Simulation summary

Calculations on Rh2ZnGe (P4/mmm) with HSE06 yield a density of states within about 0.2 eV of the Fermi energy of 0.305 states/eV per atom, a mean Fermi speed of 5.262 10⁵ m/s, a GH of 51.59 GPa, a VRH-averaged elastic modulus E of 142.4 GPa, a stiffness matrix element C11 of 285.8 GPa and a stiffness matrix element C12 of 175.6 GPa. Calculations on In3Te4 (R-3m) (-1.5% uniaxial strain along [1-100]) with r2SCAN+D3(BJ)-ATM+SOC yield a density of states within about 0.2 eV of the Fermi energy of 0.201 states/eV per atom. Calculations on CrC (Fm3̄m) (+0.8% (110) biaxial strain) with revTPSS yield a density of states within about 0.2 eV of the Fermi energy of 0.784 states/eV per atom, a mean Fermi speed of 2.442 10⁵ m/s, a spin polarization around the Fermi energy of 62.17 % and a maximum local spin moment of 1.839 μ_B. With revTPSS, we obtain for Mg₂NiAu₃ (R3̄m) a density of states within about 0.2 eV of the Fermi energy of 0.520 states/eV per atom. With optB86b-vdW, we obtain for TaTiMo₂ (Cmmm) a density of states within about 0.2 eV of the Fermi energy of 1.117 states/eV per atom and a mean Fermi speed of 4.031 10⁵ m/s. Calculations on ordered MnIn₀.₅Al₀.₅ (P4/mmm) (using the Mn₂InGa cell parameters) with PBEsol+SOC yield a density of states within about 0.2 eV of the Fermi energy of 0.435 states/eV per atom, a maximum local spin moment of 2.450 μ_B and a magnitude of the largest atomic orbital magnetic moment of 0.022 μ_B. With r2SCAN-L, we obtain for MoNi5 (Cmmm) a density of states within about 0.2 eV of the Fermi energy of 0.916 states/eV per atom. With PBEsol, we obtain for ordered Ge₀.₈Sn₀.₂ (R3m) a density of states within about 0.2 eV of the Fermi energy of 0.059 states/eV per atom. With HSE03, we obtain for Zr₃In (P6₃/mmc) (using the Ti₃In cell parameters) a density of states within about 0.2 eV of the Fermi energy of 0.597 states/eV per atom. With optB88-vdW, we obtain for ordered Pd₂In₀.₅Ga₀.₅Al₂ (C2/m) (external pressure of 6 GPa) a density of states within about 0.2 eV of the Fermi energy of 0.246 states/eV per atom. With LDA, we obtain for LaPdAu₂ (R3m) a density of states within about 0.2 eV of the Fermi energy of 0.429 states/eV per atom and a mean Fermi speed of 5.070 10⁵ m/s. Calculations on ScLaZnIn (F-43m) with r2SCAN+SOC yield a density of states within about 0.2 eV of the Fermi energy of 0.803 states/eV per atom and a mean Fermi speed of 3.157 10⁵ m/s. With PBEsol, we obtain for MgGa₂ (P6/mmm) a density of states within about 0.2 eV of the Fermi energy of 0.344 states/eV per atom, an orientationally averaged unscreened plasma frequency of 10.05 eV, an ab-plane unscreened plasma frequency of 9.740 eV, a ħω_p,c of 10.65 eV, a direction-averaged resistivity scaling figure of merit (ρ0λ) of 7.242 10⁻¹⁶ Ω m² and a resistivity–mean free path product in the basal plane of 7.646 10⁻¹⁶ Ω m². With HSE06, we obtain for RbTaF₃ (Pm3̄m) (-2.25% (001) biaxial strain) a density of states within about 0.2 eV of the Fermi energy of 0.701 states/eV per atom and a mean biaxial stress (tension positive) of -1.587 GPa. Calculations on Hf₃TaN₄ (Pmm2) (+2.25% uniaxial strain parallel to [100]) with PBEsol yield a density of states within about 0.2 eV of the Fermi energy of 0.304 states/eV per atom, an elastic strain energy of 8.511 meV/atom and a uniaxial normal stress (compression negative) of 10.67 GPa. Calculations on Ta₃RuN₄ (P6̄m2) with r2SCAN-L yield a density of states within about 0.2 eV of the Fermi energy of 0.494 states/eV per atom.